DFT results

MACE-MPA-0 (machine-learned potential) predicts that InCu2Ga3O6 (C2/m) has a formation energy of -1.4 eV/atom.

SevenNet-l3i5 (machine-learned potential) gives PdInSb (P3m1) (remark: doubtful: it relaxed to a cell whose proportions differ from the given one's by over 8%) a formation energy of -0.3 eV/atom.

AM05 predicts that NaH2I (Pmmn) (remark: doubtful: it includes the strain energy of another functional's geometry) has a formation energy of -0.6 eV/atom.

r2SCAN meta-GGA gives Cu3NbSe3Te (R3m) a formation energy of -0.5 eV/atom.

TPSS gives KBiZr2O6 (P4mm) (remark: doubtful: it includes the strain energy of another functional's geometry) a formation energy of -2.6 eV/atom.

HSE06 hybrid DFT gives Cd2HgS3 (P6_3mc) (remark: doubtful: it includes the strain energy of another functional's geometry) a formation energy of -0.6 eV/atom.

MS-B86bl gives LiTiPtGa (F-43m) a formation energy of -0.8 eV/atom.

r2SCAN meta-GGA gives NaGaTe2 (P-3m1) a formation energy of -0.6 eV/atom.

RPA@r2SCAN predicts that RbNaZn2As2 (P-3m1) has a formation energy of -0.6 eV/atom.

GGA-PBEsol predicts that Au3Ag2Sn (R32) has a formation energy of -0.1 eV/atom.

r2SCAN+rVV10 predicts that Rb2NaLiZn2O4 (Cm) has a formation energy of -1.6 eV/atom.

PET-MAD-S 1.6 (machine-learned potential) gives GaAlB2As4 (Cm) a formation energy of -0.2 eV/atom.

GGA-PBEsol gives NiPd3In4 (Im-3m) a formation energy of -0.4 eV/atom.

PET-MAD-S 1.6 (machine-learned potential) gives Pb4ZnS5 (R-3m) a formation energy of -0.7 eV/atom.

rMS-RPBEl predicts that Hg4SSeTe2 (R3m) (remark: doubtful: it includes the strain energy of another functional's geometry) has a formation energy of -0.1 eV/atom.

r2SCAN+D3(BJ) predicts that Td-tungsten diselenide (Pmn2_1) has a formation energy of -0.5 eV/atom. In experiments on WSe2 (P63/mmc), the formation enthalpy is -185.5 kJ/mol (powder, 298.15 K, fluorine combustion calorimetry).

HSE06 hybrid DFT predicts that sodium metaborate (I-42d) (remark: doubtful: it includes the strain energy of another functional's geometry) has a formation energy of -2.3 eV/atom. In experiments on NaBO2 (R-3c), the formation enthalpy is -977 kJ/mol (298 K).

r2SCAN meta-GGA predicts that Sr2LuSbO6 (C2/m) has a formation energy of -3.0 eV/atom.

HSE06+D3(BJ) gives titanium tritelluride (P2_1/m) a formation energy of -0.6 eV/atom.

GGA-PBEsol gives TiTa2NbC4 (P4/mmm) a formation energy of -0.8 eV/atom.

revTPSS predicts that MgSc2Sn (P4/mmm) has a formation energy of -0.5 eV/atom.

DFT-LDA predicts that B19 VPt (Pmma) has a formation energy of -0.6 eV/atom.

PET-OMat-S (machine-learned potential) gives In5Sb3Se3 (Pmm2) a formation energy of -0.3 eV/atom.

PET-OMAD-S (machine-learned potential) gives MgCd2S2Se (I-4m2) a formation energy of -0.9 eV/atom.